According to r2SCAN on HSE06 geometries, Co on Al's site in wurtzite AlN (space group P63mc) (charge +1, spin 5/2, about C3v symmetry) has a net spin on all the Al atoms of 0.17 electrons, a net spin on all the Co atoms of 3.06 electrons and a net spin on all the N atoms of 1.77 electrons.
At the PBEsol on HSE06 geometries level, a N atom occupying an O lattice site adjacent to a Zn atom occupying an Al lattice site in alpha-aluminium oxide (q = -1, S = 1/2, approximately C1 symmetry) shows a net spin on all the Al atoms of 0.01 electrons, a net spin on all the N atoms of 0.70 electrons, a net spin on all the O atoms of 0.22 electrons and a net spin on all the Zn atoms of 0.07 electrons.
According to r2SCAN on HSE06 geometries, Al on Zr's site next to Hf on Zr's site in monoclinic ZrO2 (space group P21/c) (charge 0, spin 1/2, about C1 symmetry) (remark: a lower, rearranged state exists) has a net spin on all the Al atoms of -0.01 electrons, a net spin on all the Hf atoms of 0.00 electrons, a net spin on all the O atoms of 1.04 electrons and a net spin on all the Zr atoms of -0.03 electrons.
At the r2SCAN on HSE06 geometries level, an Al atom occupying a La lattice site adjacent to a missing O atom in hexagonal lanthanum(III) oxide (space group P-3m1) (-2 charge state, total spin 1, O site with 4 bonds to La averaging 2.39 Å, approximate point group C1) (remark: the ground state is unsure; probably depends on the cell's size) shows a net spin on all the Al atoms of 0.00 electrons, a net spin on all the La atoms of 1.19 electrons and a net spin on all the O atoms of 0.81 electrons.
According to DD-PBE0 on HSE06 geometries, Al on Ga's site next to Ca on Ga's site in β-Ga2O3 (space group C2/m) (charge 0, spin 1/2, on the Ga site with 6 O at a mean 2.00 Å and the Ga site with 6 O at a mean 2.00 Å, about C1 symmetry) has a net spin on all the Al atoms of -0.01 electrons, a net spin on all the Ca atoms of 0.00 electrons, a net spin on all the Ga atoms of -0.01 electrons and a net spin on all the O atoms of 1.02 electrons.
At the r2SCAN on HSE06 geometries level, an Al atom occupying a Hf lattice site adjacent to a Ta atom occupying a Hf lattice site in m-hafnium dioxide (q = -1, S = 1/2, approximately C1 symmetry) shows a net spin on all the Al atoms of 0.00 electrons, a net spin on all the Hf atoms of 0.12 electrons, a net spin on all the O atoms of 0.26 electrons and a net spin on all the Ta atoms of 0.61 electrons.
According to DD-PBE0 on HSE06 geometries, Al on Si's site next to N on O's site in ZrSiO4 (space group I41/amd) (charge +3, spin 1/2, about C1 symmetry) has a net spin on all the Al atoms of 0.00 electrons, a net spin on all the N atoms of 0.71 electrons, a net spin on all the O atoms of 0.27 electrons, a net spin on all the Si atoms of 0.00 electrons and a net spin on all the Zr atoms of 0.03 electrons.
According to PBEsol on HSE06 geometries, an Al atom occupying a Zn lattice site adjacent to a Li atom occupying a Zn lattice site in indium gallium zinc oxide (InGaZnO4) (space group P2/m) (row-ordered Ga/Zn, q = +1, S = 1/2, approximately C1 symmetry) has a net spin on all the Al atoms of 0.00 electrons, a net spin on all the Ga atoms of -0.01 electrons, a net spin on all the In atoms of 0.00 electrons, a net spin on all the Li atoms of 0.00 electrons, a net spin on all the O atoms of 0.97 electrons and a net spin on all the Zn atoms of 0.05 electrons.